Simulation summary

Crystal  Symmetry  Case  Method  Remark  Surface energy σ [J/m2]  observed
(3 2 1) beta-Zr surface  No. 229  -  DFT (r2SCAN)  perhaps lowered by a distortion  1.51  Zr (α (hcp), P63/mmc): mean surface energy 1.9 J/m²
SrNi2Cd  Pmma  (001) surface  DFT (r2SCAN)  -  0.50  -